{"compound": "native oxide of Co metal (wurtzite CoO(0001) model, 5.7 bridging OH groups per nm²)", "system": "reaction C4H9O3P* + H* + H2O → BuPO3H2 + OH* at a full inhibitor layer of butylphosphonic acid (bound by BuPO3H2 → PC4H10O3* + H*; 2.8 per nm²), 1.40 nm² cell, gas at 10 Pa", "method": "transition-state theory on HSE06-D3(BJ)//r2SCAN+rVV10", "remark": "r2SCAN+rVV10 missed its lab check on layers' densities and losses; a higher saddle may lie on the way; an unconfirmed saddle; includes a rearrangement of the surface; other bonds change too; the loss may only thin the layer; with estimated vibrations", "log10 of the net rate per site in s⁻¹, ignoring competing reactions (150 °C)": -15.4, "log10 of the net rate per site in s⁻¹, ignoring competing reactions (250 °C)": -10.7, "log10 of the net rate per site in s⁻¹, ignoring competing reactions (350 °C)": -7.5, "log10 of the net rate per site in s⁻¹, ignoring competing reactions (450 °C)": -5.2}
{"compound": "clean W(110) surface", "system": "reaction Hf(OiPr)4 → C12H27HfO4* + H* (by C-H scission; Hf(OiPr)4 = tetraisopropoxohafnium) at a full inhibitor layer of butanethiol (bound by BuSH → C4H9S* + ½ H2; 6.1 per nm²), 1.48 nm² cell, gas at 10 Pa", "method": "transition-state theory on rev-vdW-DF2//r2SCAN+rVV10", "remark": "not checked against measurements; from a constrained structure, not a true saddle; the final products' energy is unknown; the inhibitors move aside, over an unknown barrier; with estimated vibrations", "log10 of the net rate per site in s⁻¹, ignoring competing reactions (150 °C)": -55.3, "log10 of the net rate per site in s⁻¹, ignoring competing reactions (250 °C)": -45.9, "log10 of the net rate per site in s⁻¹, ignoring competing reactions (350 °C)": -39.6}
{"compound": "bare (100) face of TiN", "system": "reaction [C6H6N]* + SiH3(NSi2H6) → NSi2H6* + [C6H6N]SiH3 at a full inhibitor layer of aniline (bound by aniline → C6H6N* + ½ H2; 4.5 per nm²), 1.78 nm² cell, gas at 10 Pa", "method": "transition-state theory on r2SCAN+rVV10", "remark": "not checked against measurements; a higher saddle may lie on the way; from a constrained structure, not a true saddle; its electronic state is in doubt; other bonds change too; the top may be a constrained point on the way into the layer; with estimated vibrations", "log10 of the net rate per site in s⁻¹, ignoring competing reactions (150 °C)": -33.7, "log10 of the net rate per site in s⁻¹, ignoring competing reactions (250 °C)": -27.9, "log10 of the net rate per site in s⁻¹, ignoring competing reactions (350 °C)": -24.0}
{"compound": "amorphous Ta2O5 with 4.7 OH per nm², carrying the product of O-H* + RuCpEt(CO)2 → O-Ru(C5H5)(CO)2* + C2H6", "system": "reaction Ru(C5H5)(CO)2* + H2 → RuH(C5H5)(CO)2* + H* (with that H on an atom that held the fragment, and then RuC7H6O2 leaves to the gas), 1.27 nm² cell, gas at 10 Pa", "method": "transition-state theory on HSE06-D3(BJ)//r2SCAN+rVV10", "remark": "not checked against measurements; an upper limit; one patch of a glass that a learned potential made; the slab has a lower form", "log10 of the net rate per site in s⁻¹, ignoring competing reactions (150 °C)": -11.6, "log10 of the net rate per site in s⁻¹, ignoring competing reactions (250 °C)": -8.7, "log10 of the net rate per site in s⁻¹, ignoring competing reactions (350 °C)": -6.7, "log10 of the net rate per site in s⁻¹, ignoring competing reactions (450 °C)": -5.3}